First-principles data

formula  symmetry  case  method  remark  result
Sn4TeS7  -  sheet  SCAN+rVV10  doubtful  conduction band minimum below the vacuum level 5.47 eV
orthorhombic Al$_2$BiSbO$_8$  Cmmm  neutral Sb-on-Al antisite defect, vs. pure elements, 24 atoms/cell  r²SCAN+rVV10  doubtful: it includes the strain energy of another functional's geometry  E$_{form}$ 5.33 eV
La2Ir2Pt4Zn  C2/m  -  LDA  -  density of electronic states g(E) within roughly 0.4 eV on either side of the Fermi level 0.806 states/eV per atom
Ni$_{7}$Ti$_{6}$(10$\bar{1}$1) slab  #166  8.1 Å film  r²SCAN+rVV10  -  net magnetization 0.23 μ_B/atom
ordered PbCd$_{3}$Se$_{2}$Te$_{0.5}$S$_{1.5}$  #42  -  r2SCAN  -  m$_{e}$* 0.25 m_e
ordered In$_{0.2}$Ga$_{0.8}$P$_{0.2}$Sb$_{0.8}$(11$\bar{2}$0) slab  #160  6.4 Å film  BLYP  -  ionization potential 4.36 eV
Fe7Ni  R-3m  neutral Ni vacancy, 32-atom cell  PBEsol  -  density of electronic states g(E) within roughly 0.4 eV on either side of the Fermi level 1.077 states/eV per atom; spin polarisation in the vicinity of the Fermi level -2.10 %; net μ$_{spin}$ per cell 67.04 Bohr magnetons; largest on-site spin moment 2.560 Bohr magnetons
In3Al3P5Sb  Pm  Fe substituting for Al (site 3 of 3), 1 in 6  r2SCAN  -  substitution energy 1.97 eV
ZnRh$_{2}$La$_{2}$(001) slab  #15  11.5 Å film  HSE06  -  density of electronic states g(E) within roughly 0.2 eV on either side of the Fermi level 0.486 states/eV per atom
Al$_{3}$CuZr$_{3}$Si$_{2}$(10$\bar{1}$0) slab  #189  5.8 Å film  r2SCAN  -  mean nearest-neighbour distance 2.564 Å; film thickness (nucleus to nucleus) 4.371 Å; minimum distance between any two atoms 2.529 Å
BaLi$_{2}$GeO$_{4}$(100) slab  #121  5.4 Å film  HSE06  -  surface formation energy 0.70 J/m2
In$_{4}$CuAu(101) slab  #123  3.7 Å film  PBEsol  -  density of electronic states g(E) within roughly 0.2 eV on either side of the Fermi level 0.471 states/eV per atom